Calculated properties

Compound & Functional & Average volume per atom [Å3/atom] \\
\hline
zincblende BeTe & optB88-vdW & 22.8 \\